adsorbate-free Y₂O₃(111) in the bixbyite structure, surface Y atom (bonded to 5 O, and to O of the adsorbate; 0.8 Å below the adsorbate-free surface's top heavy atom; one of 2 alike) beside reacted EtOH (split into C2H5O (on Y) and H (on O)), coverage 0.52 per nm² by PBEsol ΔSCF on r2SCAN+rVV10 geometries (remark: its lab check passed, but had no case like this; other products may be lower; less sure for a transition metal in a compound) → Y 3d5/2 BE shift from the substrate signal 0.29 eV